YRhPdIn (F-43m), In_Rh^0, 32-site supercell, all Δμ = 0 relative to the elemental phases / r2SCAN meta-GGA / energy of formation 1.00 eV